DFT results

## tetragonal tantalum tungsten platinum selenide (Ta₁₁W₃Pt₂Se₂) (space group No. 99), wavelength: 633, thickness: 10
r2SCAN+rVV10 results
localized surface plasmon resonance quality factor −ε1/ε2 at 633 nm: 0.00